{"formula": "Mg₃Si₄H₄Br₆", "sg": "P3̄m1", "xc": "G0W0@r2SCAN", "calculated excess of the least direct gap over the band gap by G0W0, before the exciton [eV]": 0.29}
{"formula": "Pr₂SiO₄Te", "sg": "Pbcm", "xc": "G0W0@r2SCAN", "remark": "4f levels left out", "calculated excess of the least direct gap over the band gap by G0W0, before the exciton [eV]": 0.00}
{"formula": "ZnCd₃Te₄", "sg": "P4̄3m", "xc": "G0W0@r2SCAN", "calculated excess of the least direct gap over the band gap by G0W0, before the exciton [eV]": 0.00}
{"formula": "Na2Ba4O5", "sg": "R-3m", "xc": "G0W0@r2SCAN", "calculated excess of the least direct gap over the band gap by G0W0, before the exciton [eV]": 0.06}
{"formula": "ZnAl2O4 spinel", "sg": "Fd-3m", "xc": "G0W0@r2SCAN", "calculated excess of the least direct gap over the band gap by G0W0, before the exciton [eV]": 0.02}
{"formula": "DyI₃O₉", "sg": "P2₁/c", "xc": "G0W0@r2SCAN", "remark": "4f levels left out", "calculated excess of the least direct gap over the band gap by G0W0, before the exciton [eV]": 0.06}
{"formula": "double perovskite TaAlSr₂O₆", "sg": "Fm3̄m", "xc": "G0W0@r2SCAN", "calculated excess of the least direct gap over the band gap by G0W0, before the exciton [eV]": 0.00}
{"formula": "SrCa2(O2)3", "sg": "C2/c", "xc": "G0W0@r2SCAN", "calculated excess of the least direct gap over the band gap by G0W0, before the exciton [eV]": 0.66}
{"formula": "Sn₂GeO₆", "sg": "P4₂/mnm", "xc": "G0W0@r2SCAN", "calculated excess of the least direct gap over the band gap by G0W0, before the exciton [eV]": 0.00}
{"formula": "H₈Si₉C₄O₁₅F₆", "sg": "P1", "xc": "G0W0@r2SCAN", "calculated excess of the least direct gap over the band gap by G0W0, before the exciton [eV]": 0.00}
{"formula": "Sc2IF5", "sg": "Cmmm", "xc": "G0W0@r2SCAN", "calculated excess of the least direct gap over the band gap by G0W0, before the exciton [eV]": 0.00}
{"formula": "PdHgO₂", "sg": "P2₁/c", "xc": "G0W0@r2SCAN", "calculated excess of the least direct gap over the band gap by G0W0, before the exciton [eV]": 0.30}
{"formula": "B3 AlP", "xc": "G0W0@r2SCAN", "calculated excess of the least direct gap over the band gap by G0W0, before the exciton [eV]": 1.81}
{"formula": "CaO", "xc": "G0W0@r2SCAN", "calculated excess of the least direct gap over the band gap by G0W0, before the exciton [eV]": 0.45}
{"formula": "scheelite-type ReRbO₄", "xc": "G0W0@r2SCAN", "calculated excess of the least direct gap over the band gap by G0W0, before the exciton [eV]": 0.00}
{"formula": "TaSmO₄", "sg": "C2/c", "xc": "G0W0@r2SCAN", "remark": "4f levels left out", "calculated excess of the least direct gap over the band gap by G0W0, before the exciton [eV]": 0.17}